Computed values

Crystal; System; Theory; Remark; Result
InGaZnO₄ (amorphous); "Zn atom (bonded to 4 O; 3.66 Å from the defect) at an O vacancy (charge +2; the missing O was bonded to 2 Ga and 1 Zn; nearest metals Ga at 2.1 Å, Zn at 2.2 Å, Ga at 2.6 Å, Zn at 3.0 Å and In at 3.2 Å)"; HSE06 on r2SCAN geometries; "such values missed their lab check; a learned potential made the glass"; ⁶⁷Zn quadrupolar coupling constant C_Q -20.5 MHz
OH-terminated α-cristobalite SiO₂(101) with 4.9 single Si-OH groups per nm²; "band of the bend of OH bonded to Si (the 3rd highest in wavenumber of 3 such; one mode per cell) at the reacting site after the step O-H* + SiMe2(NMe2)2 → O-SiMe2(NMe2)* + HNMe2, slab model with a cell area of 1.6 nm²"; DFT (PBEsol); "such values missed their lab check in r2SCAN+rVV10; the product may have lower forms"; harmonic wavenumber 940 cm-1